Simulation summary

Hg<sub>2</sub>ZnTe<sub>3</sub> (Imm2) (+1.5% biaxial strain in the (010) plane, other dimensions held) was studied in LDA, where its mean distance to the nearest neighbour equals 2.687 Å, its shortest distance from Zn to its first shell of neighbours equals 2.617 Å and its longest distance from Zn to its first shell of neighbours equals 2.662 Å.